DFT results

* ordered Hf$_{0.5}$Zr$_{0.5}$O$_2$ [Pc, #7], Ga-for-Hf substitution (Ga$_\text{Hf}$), spin-polarized, total moment 1 μB at charge state 0 and 0 μB at charge state -1: HSE06 (remark: the same atoms are lower as another defect) (0/-) CTL above the VBM 0.87 eV, (0/-) CTL below the CBM 4.74 eV
* reactant complex of the gas-phase oxidative addition Rh(EtCp)(CO) + HCl → RhH(EtCp)Cl(CO), singlet spin state: PBE0-D3(BJ)//ωB97X-D3(BJ) (remark: not checked against measurements) H − H(separated reactants) at 298 K -64.1 kJ mol⁻¹
* bixbyite indium oxide, Cu-for-In substitution (Cu$_\text{In}$), charge -1, spin 1/2, on the In site with 6 O at a mean 2.19 Å, about C2 symmetry, nucleus: Cu with 4 O at 1.99 to 2.17 Å, part of the defect and with the most spin: HSE06 (remark: not checked against measurements) copper-63 quadrupolar coupling constant 111 MHz, electric field gradient asymmetry parameter 0.10
* monoclinic HfO2 [P21/c], Nb on Hf's site next to Si on Hf's site, charge +1, C1 symmetry, local vibrational mode: the highest of 2, mainly a stretch of O-Si: r2SCAN normalized kinetic energy distribution (KED) weight in the mode for a neighboring O atom 1.64 Å away from the defect's Si 0.73, proportion of the vibrational mode's kinetic energy localised on the silicon of the defect 0.18, normalized kinetic energy distribution (KED) weight in the mode for a neighboring O atom 1.72 Å away from the defect's Si 0.04
* gaseous ReO2, name: rhenium dioxide: ωB97M-V//ωB97X-D3(BJ) (remark: the doublet is spin-contaminated, so the true gap may differ much) ΔE$_{el}$(quartet → doublet) 0.24 eV
* a-In–Ga–Zn–O with cation ratio In:Ga:Zn = 5:1:3, In atom (bonded to 5 O and 1 H; to 6 O without the defect; 2.24 Å from the defect) at an O vacancy holding two H (charge +2; as one H on metal and a hydroxyl; the missing O was bonded to 3 In and 1 Ga; nearest metals Ga at 1.8 Å, In at 2.3 Å, In at 2.3 Å, In at 2.3 Å and In at 3.5 Å): HSE06 on r2SCAN geometries (remark: such values missed their lab check, which had only other elements; a learned potential made the glass; the sign means little, as η is near 1) indium-115 quadrupolar coupling C_Q -225 MHz
* rs-AlN doped with 6.25% O (anion-site basis) and containing 2.08% compensating cation vacancies (cation-site basis), σ = 0, Al$_{47}$N$_{45}$O$_3$ supercell: HSE06 on r2SCAN+rVV10 geometries (remark: the same calculation in r2SCAN+rVV10 missed its lab check) energy relative to the wurtzite phase 283.3 meV per formula unit
* the reaction Ru(acac)2(CO)2* → Ru(CH3C(O)CHC(CH2)O)(acac)(CO)2* + H* on Ru(0001) precovered with 1.9 acac per nm², 1.59 nm² cell, acac: acetylacetonate: r2SCAN+rVV10//rev-vdW-DF2 (remark: the same calculation in rev-vdW-DF2 missed its lab check on clean surfaces' barriers) forward activation barrier from the adsorbed reactant 0.15 eV, ΔE$_{TS}$ relative to the clean surface (gas-phase reference for both) 0.62 eV
* gaseous HBr⁺, doublet, cation of: hydrogen bromide: ωB97X-D3(BJ) E$_{ZPE}$ 0.155 eV, vibrational frequency (harmonic) 2499 cm⁻¹
* Rh + Ba system (two neutral atoms in free space), lowest state found, V(r)/(Z_1Z_2e²/4πε_0r): scalar-relativistic r2SCAN (remark: not checked against measurements) screening function Φ(R = 0.8 Å) 0.0149, screening function Φ(R = 0.9 Å) 0.0106, screening function Φ(R = 1 Å) 0.00732, screening function Φ(R = 1.1 Å) 0.00496, screening function Φ(R = 1.2 Å) 0.00331, screening function Φ(R = 1.3 Å) 0.00218
* tetragonal (P42/nmc) ZrO2 with N on 6.25% of the anion sites and compensating vacancies on 3.12% of the O sites, stress-free, Zr32O58N4 cell: LDA (remark: not checked against measurements) pseudocubic short-axis length 5.030 Å, second-longest pseudocubic lattice parameter 5.041 Å, longest pseudocubic axis 5.082 Å
* short-circuited Ru(0001)/Hf$_{0.5}$Zr$_{0.5}$O$_2$(111)/Ru(0001) capacitor with a polar Pca2_1 film, 6 cation layers, ordered alloy, hcp Ru strained to match the film, abrupt interfaces, single domain, P referenced to cubic fluorite, 1/2 extra O per outermost cation at the top interface, P pointing toward that interface: PBEsol on r2SCAN+rVV10 geometries (remark: the same calculation in HSE06 missed its lab check) Schottky barrier for electrons Φ$_{Bn}$ (P away from the contact) 1.62 eV, electron barrier Φ$_e$ at the interface with positive bound polarization charge 2.11 eV, hole SBH at the interface on the tail side of the polarization vector 2.41 eV, hole SBH at the interface on the head side of the polarization vector 1.92 eV